First-principles data

[r2SCAN] Sn2Ge2SeTe3 (space group Cm), -1.5% uniaxial strain along [001]: hole mass (harmonic mean over directions) = 0.224 m_e
[r2SCAN] wurtzite tin carbide (space group P6_3mc): computed smallest direct gap = 1.164 eV
[optB88-vdW] Ru2Rh (space group Immm): density of states within about 0.2 eV of the Fermi level = 1.118 states/eV per atom, mean Fermi velocity = 4.810 10⁵ m/s
[GW (G₀W₀@PBE)] Al2GaAs3 (space group P3m1): computed band gap = 1.86 eV
[LDA] MnCrCl3Br3 (space group R3): density of states within about 0.2 eV of the Fermi level = 2.273 states/eV per atom, largest spin moment on one atom = 0.001 μB, spin polarisation near the Fermi level = 99.62 %
[LDA+SOC] Ge2N2O (space group Cmc2_1), -0.5% uniaxial strain along [001]: mean electron effective mass = 0.32 electron masses
[PBEsol] ScInCd2Al2O8 (space group Pm), at 12 GPa: computed smallest direct gap = 1.357 eV
[HSE06] ordered Na0.5Li2.5Bi (space group P3m1), on the lattice of NaLi5Sb2: computed smallest direct gap = 1.242 eV
[MACE-MPA-0+D3(BJ) (machine-learned potential)] Bi4Mg4SrBa (space group P-3m1), -1.2% uniaxial strain along [1-100]: volume = 32.0 Å³ per atom
[PET-OMat-S (machine-learned potential)] ordered Sc0.875In0.125N (space group P2/m), at 3 GPa: volume = 11.5 Å³ per atom
[WC] beta-silicon nitride: mean electron effective mass = 0.50 electron masses [measured: Si3N4 (amorphous): electron mass 0.5 m_e (film, approximate value)]
[SCAN] GaIn4AsSb4 (space group R-3m) (remark: doubtful: it includes the strain energy of another functional's geometry): formation energy = -0.02 eV per atom
[LDA] LiVO2 (space group I41/amd): computed band gap = 0.00 eV
[MACE-MPA-0 (machine-learned potential)] ordered W0.125Mo0.875N (space group P-6m2): formation energy = -0.39 eV per atom
[rev-vdW-DF2] Si6C5Ge (space group P3m1), at 1.5 GPa: computed band gap = 0.00 eV
[MACE-MPA-0 (machine-learned potential)] HgPt2S3 (space group P-3m1): formation energy = -0.35 eV per atom